{"formula": "NaOs₂P₂", "sg": "I4/mmm, No. 139", "case": "compare: mixture", "xc": "RPBE against the same mixture", "RPBE energy relative to the mixture of competing phases [meV/atom]": 45}
{"formula": "CsCo₂As₂", "sg": "I4/mmm, No. 139", "case": "compare: mixture", "xc": "RPBE against the same mixture", "RPBE energy relative to the mixture of competing phases [meV/atom]": -64}
{"formula": "CaBeSi", "sg": "P63/mmc", "case": "compare: mixture", "xc": "RPBE against the same mixture", "RPBE energy relative to the mixture of competing phases [meV/atom]": 30}
{"formula": "Ba₃MoO₆", "sg": "P2₁/c, No. 14", "case": "compare: mixture", "xc": "RPBE against the same mixture", "RPBE energy relative to the mixture of competing phases [meV/atom]": 32}
{"formula": "YPdAs", "sg": "P6̄2m, No. 189", "case": "compare: mixture", "xc": "RPBE against the same mixture", "RPBE energy relative to the mixture of competing phases [meV/atom]": -14}
{"formula": "Ca₂NF", "sg": "I4₁/amd, No. 141", "case": "compare: mixture", "xc": "RPBE against the same mixture", "RPBE energy relative to the mixture of competing phases [meV/atom]": -44}
{"formula": "Zr4IrSi4", "sg": "C2/m", "case": "compare: mixture", "xc": "RPBE against the same mixture", "RPBE energy relative to the mixture of competing phases [meV/atom]": 2}
{"formula": "Ti₄O₅", "sg": "I4/m, No. 87", "case": "compare: mixture", "xc": "RPBE against the same mixture", "RPBE energy relative to the mixture of competing phases [meV/atom]": 51}
{"formula": "LiNiPO₄·3H₂O", "sg": "P3, No. 143", "case": "compare: mixture", "xc": "RPBE against the same mixture", "RPBE energy relative to the mixture of competing phases [meV/atom]": 40}
{"formula": "Co₂IO₆", "sg": "P312, No. 149", "case": "compare: mixture", "xc": "RPBE against the same mixture", "RPBE energy relative to the mixture of competing phases [meV/atom]": 124}
{"formula": "Ti2GaC MAX phase", "sg": "P63/mmc", "case": "compare: mixture", "xc": "RPBE against the same mixture", "RPBE energy relative to the mixture of competing phases [meV/atom]": -43}
{"formula": "Ba₃Y₂UO₉", "sg": "P6₃/mmc, No. 194", "case": "compare: mixture", "xc": "RPBE against the same mixture", "RPBE energy relative to the mixture of competing phases [meV/atom]": 70}
{"formula": "HoNiSb2", "sg": "P4/nmm", "case": "compare: mixture", "xc": "RPBE against the same mixture", "RPBE energy relative to the mixture of competing phases [meV/atom]": 28}
{"formula": "ZnB₂O₄", "sg": "I4̄, No. 82", "case": "compare: mixture", "xc": "RPBE against the same mixture", "RPBE energy relative to the mixture of competing phases [meV/atom]": 71}
{"formula": "CaPt(CN)₂", "sg": "Amm2, No. 38", "case": "compare: mixture", "xc": "RPBE against the same mixture", "RPBE energy relative to the mixture of competing phases [meV/atom]": 160}
{"formula": "CsLa₂I₅", "sg": "I4/mcm, No. 140", "case": "compare: mixture", "xc": "RPBE against the same mixture", "RPBE energy relative to the mixture of competing phases [meV/atom]": 44}
{"formula": "Bi3ThO4F5", "sg": "P21/m", "case": "compare: mixture", "xc": "RPBE against the same mixture", "RPBE energy relative to the mixture of competing phases [meV/atom]": 16}
{"formula": "Bi₃NF₆", "sg": "Pbcm, No. 57", "case": "compare: mixture", "xc": "RPBE against the same mixture", "RPBE energy relative to the mixture of competing phases [meV/atom]": 147}
{"formula": "LaOsI", "sg": "P3̄m1, No. 164", "case": "compare: mixture", "xc": "RPBE against the same mixture", "RPBE energy relative to the mixture of competing phases [meV/atom]": 24}
{"formula": "tetragonal RbCrF₃ perovskite", "case": "compare: mixture", "xc": "RPBE against the same mixture", "RPBE energy relative to the mixture of competing phases [meV/atom]": 89}
{"formula": "BaHgSn", "sg": "P6₃/mmc, No. 194", "case": "compare: mixture", "xc": "RPBE against the same mixture", "RPBE energy relative to the mixture of competing phases [meV/atom]": -16}
{"formula": "Mg₃BeSe₄", "sg": "I4̄2m, No. 121", "case": "compare: mixture", "xc": "RPBE against the same mixture", "RPBE energy relative to the mixture of competing phases [meV/atom]": 37}
{"formula": "Cs2SrF4", "sg": "I4/mmm", "case": "compare: mixture", "xc": "RPBE against the same mixture", "RPBE energy relative to the mixture of competing phases [meV/atom]": -14}
{"formula": "Mg(ClO₄)₂", "sg": "I4̄m2, No. 119", "case": "compare: mixture", "xc": "RPBE against the same mixture", "RPBE energy relative to the mixture of competing phases [meV/atom]": 349}
{"formula": "Na₆Si₂O₆(O₂)", "sg": "P1, No. 1", "case": "compare: mixture", "xc": "RPBE against the same mixture", "RPBE energy relative to the mixture of competing phases [meV/atom]": 79}
{"formula": "K8Li8Cd3S11", "sg": "I-4m2", "case": "compare: mixture", "xc": "RPBE against the same mixture", "RPBE energy relative to the mixture of competing phases [meV/atom]": 40}
{"formula": "Ta5WTe2", "sg": "P4mm", "case": "compare: mixture", "xc": "RPBE against the same mixture", "RPBE energy relative to the mixture of competing phases [meV/atom]": 39}
{"formula": "LiSnF3", "sg": "R3m", "case": "compare: mixture", "xc": "RPBE against the same mixture", "RPBE energy relative to the mixture of competing phases [meV/atom]": 0.0}
{"formula": "Hf₂Pd₃", "sg": "P4/mmm, No. 123", "case": "compare: mixture", "xc": "RPBE against the same mixture", "RPBE energy relative to the mixture of competing phases [meV/atom]": 94}
{"formula": "CsRb₂HfF₇", "sg": "P4/mbm, No. 127", "case": "compare: mixture", "xc": "RPBE against the same mixture", "RPBE energy relative to the mixture of competing phases [meV/atom]": 0.0}
{"formula": "Rb₂Sc₂SnSe₅", "sg": "P2₁/m, No. 11", "case": "compare: mixture", "xc": "RPBE against the same mixture", "RPBE energy relative to the mixture of competing phases [meV/atom]": -18}
{"formula": "ordered Sr₀.₅Ca₀.₅F₂", "sg": "P4/mmm, No. 123", "case": "compare: mixture", "xc": "RPBE against the same mixture", "RPBE energy relative to the mixture of competing phases [meV/atom]": 14}